## reaction ScI* → Sc* + I* on Al/Sc-terminated Al3Sc(111) precovered with 13.8 Al per nm², surface cell area 1.16 nm²
rev-vdW-DF2 results
remark: the saddle has no imaginary mode on a rigid slab
Sc-I distance in the transition state (breaking bond): 4.37 Å
net Bader charge on the adsorbate in the transition state: 0.27 e
zero-point correction to the forward barrier: -0.01 eV